Simulation summary

compound  symmetry  theory  result
ThSnAs  P4/nmm, #129  r2SCAN+rVV10  ρ_calc 9.03 g/cm3; energy relative to the most stable decomposition products 43 meV atom⁻¹; atomisation energy per atom 5.32 eV per atom; total DOS at the Fermi energy 0.58 per eV per atom
K4PdAuH8  C2/m, #12  r2SCAN+rVV10  V/N 18.3 Å³/atom